{"formula": "Cl/Si(100)-(2×1) with Cl-Si-Si-Cl dimers", "case": "etch step (*Si)2SiCl2 + HF(g) → (*Si)SiCl2F + *SiH (HF breaking the Si-Si back bond; once the site has reacted with 1 Cl2), 1.18 nm² supercell", "xc": "HSE06-D3(BJ)//r2SCAN+rVV10", "remark": "not checked against measurements; includes the strain of a crowded layer", "adsorption energy before reaction (negative if bound) [eV]": -0.14, "reaction energy (from the separated reactants to the product) [eV]": -1.60, "reaction energy (from the separated reactants to the product, at the best site found) [eV]": -1.77}
{"formula": "α-cristobalite SiO2(101) terminated by 4.9 non-geminal single silanol groups per nm²", "case": "reaction O-H* + Hf(NEt2)4 → O-Hf(NEt2)3* + HNEt2 (first ligand exchange), surface cell area 1.63 nm²", "xc": "rev-vdW-DF2//r2SCAN+rVV10", "remark": "not checked against measurements", "adsorption energy before reaction (negative if bound) [eV]": -1.06, "reaction energy (from the separated reactants to the separated products, at the best site found) [eV]": -1.92, "reaction energy (from the separated reactants to the adsorbed products, before desorption) [eV]": -2.01}
{"formula": "H-terminated Si(001)-(2×1) apart from the reaction site, with one subsurface Ge atom directly below the reaction site", "case": "reaction Si2H6(g) → SiH3* + SiH3* (dissociative adsorption) at the two atoms of one dimer (bare Si and bare Si), surface cell area 2.36 nm²", "xc": "HSE06-D3(BJ)//r2SCAN+rVV10", "remark": "not checked against measurements", "adsorption energy before reaction (negative if bound) [eV]": -0.64, "reaction energy (from the separated reactants to the product) [eV]": -2.86}